amorphous MoO3 with 4.1 OH per nm² (a model of molybdenum's native oxide), reaction O-H* + HfCp2Me2 → O-Hf(C5H5)2Me* + CH4 (HfCp2Me2 = bis(cyclopentadienyl)dimethylhafnium), 1.46 nm² cell by optB88-vdW//r2SCAN+rVV10 (remark: not checked against measurements; one patch of a glass that a learned potential made) -> ΔE, separated reactants → separated products -2.89 eV
beta-Si3N4 (P63/m), Y on Si's site, charge 0, spin 1/2, about Cs symmetry, nucleus: Si with 4 N at 1.73 to 1.75 Å, 3.32 Å from the atom with the most spin, mean of 4 alike by r2SCAN on HSE06 geometries -> integrated spin magnetization in the atom's Voronoi volume 0.000 electrons
intermediate in the gas-phase exchange of ligands between RhCl(PF3)2 and Al(CH3)3 to give Rh(CH3)(PF3)2 and Al(CH3)2Cl, spin multiplicity 1, containing both the breaking and the forming bonds by ωB97X-D3(BJ) -> Rh-Cl internuclear distance for the bond broken in going from reactants to products 2.40 angstrom, Mayer bond order of the reaction's scissile Rh–Cl bond 0.56, Al-C internuclear distance for the bond broken in going from reactants to products 2.22 angstrom, Mayer bond order of the reaction's scissile Al–C bond 0.44, d(Rh–C) for the bond formed by the reaction 2.19 angstrom, MBO(Rh–C) for the bond formed during the reaction 0.63
amorphous InGaZnO4 quenched at 270 K/ps, In atom (neighbours O at 2.04, 2.12, 2.22, 2.28 and 2.48 Å; nearest metal Ga at 2.99 Å; 2.04 Å from the defect) with the most spin in its sphere at an O vacancy (charge +1; the missing O was bonded to 2 In and 2 Zn; nearest metals Zn at 1.8 Å, In at 2.0 Å, Zn at 2.1 Å, In at 2.4 Å and Ga at 3.4 Å) by LAK on r2SCAN geometries (remark: not checked against measurements; a learned potential made the glass; it may ionize in a larger cell; the isotropic part lacks core polarization; this form is never the stable one in HSE06) -> isotropic hyperfine interaction with the indium-115 nucleus 2218 MHz, smallest-magnitude principal value of the ¹¹⁵In hyperfine tensor 2163 MHz, second-strongest principal hyperfine coupling to the indium-115 nucleus 2168 MHz, ¹¹⁵In A-tensor principal value (largest by absolute value) 2323 MHz